DFT results

HSE06 ΔSCF on r2SCAN+rVV10 geometries gives an F atom (bonded to Mo; one of 2 alike) of intact adsorbed MoF6 on hydroxylated m-HfO$_2$($\bar{1}$11) with 2.3 terminal OH, 2.3 bridging OH and 2.3 H$_2$O per nm² (coverage 0.76 × 10¹⁴ cm⁻²) (remark: its lab check passed, but had no case like this; a bond of the surface opens; less sure, as electrons probably drifted into a level that the hole pulls down) a F 1s binding energy (referenced to the vacuum level of the adsorbate-free surface, calibrated to one measured line) of 689.74 eV.